{"compound": "Dy2CuAu", "space_group": "Fm-3m", "method": "HSE06", "volume per atom [Å3/atom]": 22.4}
{"compound": "Ga5N4P", "space_group": "Imm2", "method": "PBEsol", "volume per atom [Å3/atom]": 12.8}
{"compound": "WCrMo", "space_group": "Fmm2", "method": "PBEsol", "volume per atom [Å3/atom]": 14.1}
{"compound": "TiTa2W3", "space_group": "P4/mmm", "method": "PBEsol", "volume per atom [Å3/atom]": 16.2}
{"compound": "TaFe2Rh", "space_group": "I4/mmm", "method": "MACE-MPA-0 (machine-learned potential)", "volume per atom [Å3/atom]": 13.9}
{"compound": "Cu3Rh2Pt", "space_group": "P3m1", "method": "HSE06", "volume per atom [Å3/atom]": 13.2}
{"compound": "Al5P4Sb", "space_group": "I-4m2", "method": "r2SCAN", "volume per atom [Å3/atom]": 22.1}
{"compound": "MgHgS2", "space_group": "P-4m2", "system": "at 4 GPa", "method": "r2SCAN", "volume per atom [Å3/atom]": 22.8}